orthorhombic Lu2Ni2GaGe3 in Amm2 by r²SCAN -> mass per unit volume 9.27 g cm⁻³, energy above the convex hull of competing phases 10 meV per atom, cohesive energy per atom 4.72 eV atom⁻¹, density of states at the Fermi level 0.31 per eV per atom
cubic NaAg3HfS4 in P-43m by r²SCAN -> mass per unit volume 4.76 g cm⁻³, energy above the convex hull of competing phases 54 meV per atom, cohesive energy per atom 3.98 eV atom⁻¹
hexagonal YMgAu in P-62m by r²SCAN -> mass per unit volume 7.58 g cm⁻³, energy above the convex hull of competing phases -35 meV per atom, cohesive energy per atom 3.82 eV atom⁻¹, density of states at the Fermi level 0.70 per eV per atom
orthorhombic SrSn2O3 in Pcca by r²SCAN -> mass per unit volume 4.36 g cm⁻³, energy above the convex hull of competing phases 99 meV per atom, cohesive energy per atom 4.78 eV atom⁻¹
orthorhombic Rb2AgVS4 in Fddd by r2SCAN+rVV10 -> mass per unit volume 3.46 g cm⁻³, energy above the convex hull of competing phases -29 meV per atom, cohesive energy per atom 3.87 eV atom⁻¹
Ta2Mo2C3 in R-3m by r²SCAN -> mass per unit volume 11.86 g cm⁻³, energy above the convex hull of competing phases 18 meV per atom, cohesive energy per atom 7.58 eV atom⁻¹, density of states at the Fermi level 0.30 per eV per atom
tetragonal KRh2Ge2 in I4/mmm by r²SCAN -> mass per unit volume 6.38 g cm⁻³, energy above the convex hull of competing phases 10 meV per atom, cohesive energy per atom 4.40 eV atom⁻¹, density of states at the Fermi level 0.35 per eV per atom
BiMg4Al3Cr4S16 in P2/m by r²SCAN -> mass per unit volume 3.35 g cm⁻³, energy above the convex hull of competing phases 34 meV per atom, cohesive energy per atom 4.11 eV atom⁻¹
tetragonal Cs4SeCl2 in I41/amd by r2SCAN+rVV10 -> mass per unit volume 3.60 g cm⁻³, energy above the convex hull of competing phases 59 meV per atom, cohesive energy per atom 3.05 eV atom⁻¹
cubic YHf7O16 in Fm-3m by r2SCAN0 -> mass per unit volume 10.12 g cm⁻³, energy above the convex hull of competing phases 151 meV per atom
tetragonal Rb2NaBiSe4 in I-42m by r2SCAN+rVV10 -> mass per unit volume 4.72 g cm⁻³, energy above the convex hull of competing phases 105 meV per atom, cohesive energy per atom 2.91 eV atom⁻¹
monoclinic Ba2GeN in P21/c by r2SCAN+rVV10 -> mass per unit volume 5.12 g cm⁻³, energy above the convex hull of competing phases 61 meV per atom, cohesive energy per atom 4.03 eV atom⁻¹
zircon LuVO4 by r2SCAN+rVV10 -> mass per unit volume 6.35 g cm⁻³, cohesive energy per atom 6.78 eV atom⁻¹; vs expt.: density 6.266 g/cm³ (zircon-type, single crystal, 296 K, X-ray density, single-crystal X-ray diffraction)
cubic Mg2Si in Fm-3m by r2SCAN+rVV10 -> mass per unit volume 2.01 g cm⁻³, cohesive energy per atom 3.02 eV atom⁻¹; vs expt.: density 2 g/cm³ (293 K, approximate value)
orthorhombic In5As3Se3 in Pmm2 by r²SCAN -> mass per unit volume 5.27 g cm⁻³, energy above the convex hull of competing phases 11 meV per atom, cohesive energy per atom 3.08 eV atom⁻¹
Rb2HfW3O12 in R-3m by r²SCAN -> mass per unit volume 6.47 g cm⁻³, energy above the convex hull of competing phases 13 meV per atom, cohesive energy per atom 6.26 eV atom⁻¹